Calculated properties

[rVV10] InSiTe3 in P-31m, Cd substituting for Si, 1 in 6: unit-cell parameter a = 7.252 Å, unit-cell parameter c = 7.110 Å, ⟨d_NN⟩ (dopant site, 4-fold coordination) = 2.754 Å, volume change per atom = 0.240 %